Calculations on rhombohedral NaGeBr3 (space group R-3, rhombohedral) with vdW-DF-cx yield a density of 3.71 g/cm³ and a decomposition energy ΔEd (compound minus competing phases) of 25 meV/atom. Calculations on V2O5 (space group P-3m1) (no spin) with r²SCAN yield a density of 2.25 g/cm³ and a cohesion energy of 5.78 eV/atom. As measured, V2O5 (Pmmn) has a cohesive energy of 5.56 eV per atom. As measured, V2O5 (orthorhombic, Pmmn) has a density of 3.35 g/cm³ (theoretical density). Calculations on trigonal InSiTe3 (space group P-31m, trigonal) with r2SCAN+rVV10 yield a density of 5.58 g/cm³, a decomposition energy ΔEd (compound minus competing phases) of -53 meV/atom and a cohesion energy of 3.29 eV/atom. With r²SCAN, we obtain for monoclinic MnCrO3(OH) (space group Pm, monoclinic) a density of 4.87 g/cm³ and a cohesion energy of 4.87 eV/atom. Calculations on orthorhombic CoPO4 (cobalt(III) phosphate) (space group C222_1, orthorhombic) with r2SCAN+U yield a density of 2.96 g/cm³ and a decomposition energy ΔEd (compound minus competing phases) of 67 meV/atom. With r²SCAN, we obtain for CaZrN2 (space group R-3m) (no spin) a density of 4.98 g/cm³ and a cohesion energy of 6.10 eV/atom. With PBE, we obtain for hexagonal V5Si3 (pentavanadium trisilicide) (space group P6_3/mcm, hexagonal) a density of 5.31 g/cm³, a decomposition energy ΔEd (compound minus competing phases) of 53 meV/atom, a cohesion energy of 5.61 eV/atom and a N(EF) of 0.91 per eV per atom. In experiments on it, the density is 5.27 g/cm³ (hexagonal, Mn5Si3 type, phase marked (C) in the table). With r²SCAN, we obtain for CaRh2O4 (space group Pnma) a density of 6.79 g/cm³, a decomposition energy ΔEd (compound minus competing phases) of -44 meV/atom and a cohesion energy of 5.12 eV/atom. Calculations on tetragonal Gd2Pd4PtHg (space group P4/mmm, tetragonal) with r²SCAN yield a density of 12.97 g/cm³, a decomposition energy ΔEd (compound minus competing phases) of 31 meV/atom, a cohesion energy of 4.61 eV/atom and a N(EF) of 0.27 per eV per atom. With r²SCAN, we obtain for rhombohedral BaSn2P2 (space group R-3m, rhombohedral) a density of 5.20 g/cm³, a decomposition energy ΔEd (compound minus competing phases) of 25 meV/atom and a cohesion energy of 3.65 eV/atom. Calculations on hexagonal Na5LiSbP (space group P-6m2, hexagonal) with r²SCAN yield a density of 2.34 g/cm³, a decomposition energy ΔEd (compound minus competing phases) of 26 meV/atom and a cohesion energy of 2.16 eV/atom. With r2SCAN+rVV10, we obtain for EuRu2P2 (space group I4/mmm) a density of 8.18 g/cm³, a cohesion energy of 5.66 eV/atom and a N(EF) of 0.44 per eV per atom. With r²SCAN, we obtain for monoclinic Hf(CN2)2 (hafnium carbodiimide) (space group C2/c, monoclinic) a density of 3.76 g/cm³, a decomposition energy ΔEd (compound minus competing phases) of 43 meV/atom and a cohesion energy of 6.43 eV/atom. Calculations on monoclinic (Cl3)(AsF6) (space group P2/c, monoclinic) with r2SCAN+rVV10 yield a density of 3.01 g/cm³, a decomposition energy ΔEd (compound minus competing phases) of 13 meV/atom and a cohesion energy of 2.78 eV/atom. With r²SCAN, we obtain for monoclinic Pb3WO6 (space group P2_1/c, monoclinic) a density of 9.75 g/cm³, a decomposition energy ΔEd (compound minus competing phases) of 69 meV/atom and a cohesion energy of 5.03 eV/atom. With r2SCAN+rVV10, we obtain for monoclinic Cs4CuO4 (space group C2/m, monoclinic) a density of 5.36 g/cm³, a decomposition energy ΔEd (compound minus competing phases) of 55 meV/atom and a cohesion energy of 3.24 eV/atom. With r²SCAN, we obtain for HfSiS (space group Pnma) a density of 7.29 g/cm³, a cohesion energy of 5.52 eV/atom and a N(EF) of 0.12 per eV per atom. Calculations on KAgF3 (space group Pnma) with r²SCAN yield a density of 4.28 g/cm³, a decomposition energy ΔEd (compound minus competing phases) of -26 meV/atom and a N(EF) of 0.29 per eV per atom. With r²SCAN, we obtain for triclinic Pd2ClF3 (space group P-1, triclinic) a density of 4.82 g/cm³, a decomposition energy ΔEd (compound minus competing phases) of 71 meV/atom and a cohesion energy of 3.18 eV/atom. With r2SCAN+U, we obtain for Cs2LiCeI6 (space group Fm-3m) a density of 4.29 g/cm³ and a decomposition energy ΔEd (compound minus competing phases) of 8 meV/atom. With r²SCAN, we obtain for NaMnSe2 (space group Pm) a density of 3.90 g/cm³, a decomposition energy ΔEd (compound minus competing phases) of 170 meV/atom and a cohesion energy of 3.18 eV/atom. Calculations on BiAs (space group R3m) with vdW-DF-cx yield a density of 8.61 g/cm³, a decomposition energy ΔEd (compound minus competing phases) of 10 meV/atom and a N(EF) of 0.03 per eV per atom. Calculations on rhombohedral CdNiO2 (space group R-3m, rhombohedral) with r2SCAN+U yield a density of 7.66 g/cm³ and a decomposition energy ΔEd (compound minus competing phases) of 68 meV/atom. Calculations on cubic ZnNb2S4 (space group Fd-3m, cubic) (spin-restricted) with r2SCAN+rVV10 yield a density of 4.83 g/cm³, a cohesion energy of 4.98 eV/atom and a N(EF) of 0.531 per eV per atom. With r²SCAN, we obtain for Pr2O3 (space group R-3c) a density of 6.39 g/cm³. As measured, Pr2O3 (phase not stated) has a density of 7.07 g/cm³ (293 K). With r²SCAN, we obtain for ullmannite-type IrSbSe a density of 10.80 g/cm³ and a cohesion energy of 4.61 eV/atom. Experiment gives IrSbSe (P213) a density of 11.04 g/cm³ (pyrite type, 298 K, ordered, X-ray density). With PBE, we obtain for trigonal LaPdHTe (space group P3m1, trigonal) a density of 7.59 g/cm³, a decomposition energy ΔEd (compound minus competing phases) of -56 meV/atom and a cohesion energy of 4.15 eV/atom. Calculations on tetragonal U4NiSi3 (space group I4/mcm, tetragonal) with r²SCAN yield a density of 12.34 g/cm³, a cohesion energy of 5.44 eV/atom and a N(EF) of 1.08 per eV per atom. With PBE, we obtain for monoclinic Cr2F5 (chromium(II,III) fluoride) (space group C2/c, monoclinic) a density of 3.46 g/cm³, a decomposition energy ΔEd (compound minus competing phases) of 54 meV/atom and a cohesion energy of 4.47 eV/atom. With r²SCAN, we obtain for monoclinic Na2CoFe2O5 (space group Pc, monoclinic) a density of 3.71 g/cm³ and a cohesion energy of 4.65 eV/atom. Calculations on tetragonal CsK2AuO (space group I4/mcm, tetragonal) with r2SCAN+rVV10 yield a density of 4.59 g/cm³ and a cohesion energy of 2.64 eV/atom. Calculations on monoclinic NaSrCu2F7 (space group C2/c, monoclinic) with r²SCAN yield a density of 4.28 g/cm³, a decomposition energy ΔEd (compound minus competing phases) of 43 meV/atom and a cohesion energy of 4.20 eV/atom.